1. m-HfO2(-111) fluorinated to 18.3 F per nm², reaction Hf* + 4 F* → Hf vacancy + HfF4(g) at a top Hf atom (originally bonded to already come out onto the surface, 6.3 Å from its site, and has 6 F), rebuilt surface geometry, in-plane cell area 1.31 nm²: r2SCAN+rVV10 (remark: not checked against measurements; the surface has many rebuilt forms, and lower ones may exist; the surface is metastable, as it has a lower form) desorption energy of the etch product 2.85 eV
2. a-GaF3, reaction GaCl2* + F* → Ga vacancy + GaFCl2(g) at a top Ga atom (originally bonded to 5 F), 1.39 nm² slab cell: rev-vdW-DF2//r2SCAN+rVV10 (remark: not checked against measurements; a state may be metastable; one site of one small amorphous model) desorption energy of the etch product 2.19 eV
3. a-HfF4, reaction Hf(hfac)2* + 2 F* → Hf vacancy + HfF2(hfac)2(g) at a top Hf atom (originally bonded to 6 F), 1.39 nm² slab cell: ωB97M-V//r2SCAN+rVV10 (remark: not checked against measurements; a state may be metastable; one site of one small amorphous model) desorption energy of the etch product 3.54 eV
4. surface site with coordination number 5 on α-AlF3(01-12), reaction Al(C2H5)2* + F* → Al vacancy + AlF(C2H5)2(g) at a top Al atom (originally bonded to 5 F), 1.92 nm² slab cell: r2SCAN+rVV10 (remark: not checked against measurements) desorption energy of the etch product 2.98 eV
5. HfF4(100) slab, reaction Hf(CO)2* + 4 F* → Hf vacancy + HfF4(CO)2(g) at a top Hf atom (originally bonded to 6 F), 1.52 nm² slab cell: r2SCAN+rVV10 (remark: not checked against measurements) desorption energy of the etch product 3.94 eV
6. NiCl2(10-14) slab, reaction Ni(NH2)* + Cl* → Ni vacancy + NiCl(NH2)(g) at a top Ni atom (originally bonded to 5 Cl), 1.44 nm² slab cell: ωB97M-V//r2SCAN+rVV10 (remark: not checked against measurements) desorption energy of the etch product 3.77 eV
7. clean amorphous HfO2 surface, reaction Hf(hfac)4* + 4 H* (on O) → Hf vacancy holding 4 H + Hf(hfac)4(g) at a top Hf atom (originally bonded to 5 O), 1.19 nm² slab cell: ωB97M-V//r2SCAN+rVV10 (remark: not checked against measurements; a state may be metastable; crowded by its periodic images; one patch of a glass that a learned potential made) desorption energy of the etch product 2.99 eV
8. clean NiO(100) surface, reaction Ni(acnac)2* + 2 H* (on O) → Ni vacancy holding 2 H + Ni(acnac)2(g) (acnac = 4-iminopent-2-en-2-olate) at a top Ni atom (originally bonded to 5 O), 1.38 nm² slab cell: r2SCAN+rVV10 (remark: not checked against measurements) desorption energy of the etch product 2.73 eV
9. ZnF2(110), reaction Zn(CH3)2* → Zn vacancy + Zn(CH3)2(g) at a top Zn atom (originally bonded to 5 F), 1.65 nm² cell: rev-vdW-DF2//r2SCAN+rVV10 (remark: not checked against measurements; a state may be metastable) desorption energy of the etch product 0.38 eV
10. fluorinated α-Al2O3(0001) with 10.2 F/nm², reaction AlI2* + F* → Al vacancy + AlFI2(g) at a top Al atom (originally bonded to 3 F and 3 O), rebuilt surface geometry, in-plane cell area 1.37 nm²: rev-vdW-DF2//r2SCAN+rVV10 (remark: not checked against measurements; a state may be metastable; the starting site has a lower form; the surface has many rebuilt forms, and lower ones may exist) desorption energy of the etch product 4.06 eV
11. fluorinated wurtzite ZnO(10-10), with 11.9 F per nm², reaction Zn(OCH3)* + F* → Zn vacancy + ZnF(OCH3)(g) at a top Zn atom (originally bonded to 4 F and 1 O), 1.34 nm² cell: rev-vdW-DF2//r2SCAN+rVV10 (remark: not checked against measurements; the surface is metastable, as it has a lower form) desorption energy of the etch product 2.64 eV
12. fivefold site on the (100) surface of ScF3, reaction Sc(HCOO)2* + F* → Sc vacancy + ScF(HCOO)2(g) at a top Sc atom (originally bonded to 5 F), 1.62 nm² slab cell: rev-vdW-DF2//r2SCAN+rVV10 (remark: not checked against measurements; a state may be metastable; the vacancy's form may be peculiar to r2SCAN+rVV10) desorption energy of the etch product 5.32 eV
13. (-111) face of β-ZrF4, reaction Zr(C2H5)* + 3 F* → Zr vacancy + ZrF3(C2H5)(g) at a top Zr atom (originally bonded to 6 F), 1.80 nm² slab cell: r2SCAN+rVV10 (remark: not checked against measurements) desorption energy of the etch product 2.82 eV
14. SnF4(001) slab, reaction Sn(CH3)3* + F* → Sn vacancy + SnF(CH3)3(g) at a top Sn atom (originally bonded to 6 F), 1.65 nm² slab cell: RPBE//r2SCAN+rVV10 (remark: not checked against measurements; a state may be metastable) desorption energy of the etch product 1.03 eV
15. Mo(110) with an adatom, reaction Mo(acac)2* → Mo(acac)2(g) at the added Mo atom (originally bonded to 4 Mo), 1.75 nm² slab cell: rev-vdW-DF2//r2SCAN+rVV10 (remark: not checked against measurements; a state may be metastable) desorption energy of the etch product 7.54 eV
16. InF3(01-12) slab, reaction In(C2H5)* + 2 F* → In vacancy + InF2(C2H5)(g) at a top In atom (originally bonded to 6 F), 1.17 nm² slab cell: ωB97M-V//r2SCAN+rVV10 (remark: not checked against measurements; a state may be metastable) desorption energy of the etch product 3.80 eV
17. bare bixbyite-type In2O3(111), reaction InCl3(en)* + 3 H* (on O) → In vacancy holding 3 H + InCl3(en)(g) (en = ethylenediamine) at a top In atom (originally bonded to 5 O), 1.78 nm² slab cell: rev-vdW-DF2//r2SCAN+rVV10 (remark: not checked against measurements; a state may be metastable; the last uptake includes an O atom's return to its site) desorption energy of the etch product 3.14 eV
18. YF3(010) slab, reaction Y(CH3)2* + F* → Y vacancy + YF(CH3)2(g) at a top Y atom (originally bonded to 8 F), 1.66 nm² slab cell: ωB97M-V//r2SCAN+rVV10 (remark: not checked against measurements) desorption energy of the etch product 6.22 eV
19. Cu(111) with an adatom, reaction Cu(hfac)* → Cu(hfac)(g) at the added Cu atom (originally bonded to 3 Cu), 1.37 nm² slab cell: rev-vdW-DF2//r2SCAN+rVV10 (remark: not checked against measurements) desorption energy of the etch product 2.15 eV
20. fluorinated β-Ga2O3(010), with 11.6 F per nm², reaction GaI2* + F* → Ga vacancy + GaFI2(g) at a top Ga atom (originally bonded to 3 F and 2 O), 1.37 nm² cell: HSE06-D3(BJ)//r2SCAN+rVV10 (remark: not checked against measurements; a state may be metastable; the surface is metastable, as it has a lower form) desorption energy of the etch product 3.91 eV
21. CoCl2(10-14) slab, reaction Co(OCH3)* + Cl* → Co vacancy + CoCl(OCH3)(g) at a top Co atom (originally bonded to 5 Cl), 1.49 nm² slab cell: RPBE//r2SCAN+rVV10 (remark: not checked against measurements) desorption energy of the etch product 0.82 eV
22. Ru(0001) with an adatom, reaction RuCl2(PMe3)* → RuCl2(PMe3)(g) at the added Ru atom (originally bonded to 3 Ru), 1.57 nm² slab cell: RPBE//r2SCAN+rVV10 (remark: not checked against measurements; a state may be metastable; another spin state is close in energy; its electronic state is in doubt) desorption energy of the etch product 2.13 eV
23. LaF3(0001) slab, reaction La(HCOO)3* → La vacancy + La(HCOO)3(g) at a top La atom (originally bonded to 9 F), 1.33 nm² slab cell: RPBE//r2SCAN+rVV10 (remark: not checked against measurements) desorption energy of the etch product 2.29 eV
24. CuCl2(001) slab, reaction Cu(DME)* + 2 Cl* → Cu vacancy + CuCl2(DME)(g) (DME = 1,2-dimethoxyethane) at a top Cu atom (originally bonded to 4 Cl), 1.67 nm² slab cell: r2SCAN+rVV10 (remark: not checked against measurements; a lower magnetic state may exist; a state may be metastable) desorption energy of the etch product 2.22 eV
25. SrF2(111) slab, reaction Sr(py)* + 2 F* → Sr vacancy + SrF2(py)(g) (py = pyridine) at a top Sr atom (originally bonded to 7 F), 1.29 nm² slab cell: RPBE//r2SCAN+rVV10 (remark: not checked against measurements) desorption energy of the etch product 4.47 eV
26. rutile SnO2(110) fluorinated to a coverage of 9.3 F atoms/nm², reaction Sn(acac)3* + F* → Sn vacancy + SnF(acac)3(g) at a top Sn atom (originally bonded to 5 O and 1 F), 1.29 nm² slab cell: RPBE//r2SCAN+rVV10 (remark: not checked against measurements; a state may be metastable; crowded by its periodic images; sensitive to the slab's thickness) desorption energy of the etch product -0.52 eV